* CsBe2F5 (P4132): r2SCAN ρ 3.32 g/cc, formation energy with respect to competing phases -16 meV per atom, cohesive energy (E_coh) 5.03 eV/atom
* Nb2Se (I4/mmm): optB86b-vdW ρ 7.21 g/cc, DOS at E_F 0.841 per eV per atom